amorphous Al₂O₃ surface with an OH density of 7.2 nm⁻², reaction O-H* + SiH2Cl2 → O-SiH2Cl* + HCl, 1.11 nm² surface unit cell | r2SCAN+rVV10 (remark: one patch of a glass that a learned potential made; other bonds change too; the saddle covers only part of the step; the slab has a lower form) | H-Cl distance at the transition state (a bond that the reaction forms) 2.10 Å | Si-O distance at the transition state (a bond that the reaction forms) 1.71 Å | O-H distance at the transition state (a bond that the reaction breaks) 1.00 Å | Si-Cl distance at the transition state (a bond that the reaction breaks) 2.68 Å | lower bound on the transition state's imaginary frequency 72 cm-1 | zero-point correction to the transition-state energy (relative to the separated reactants) 0.07 eV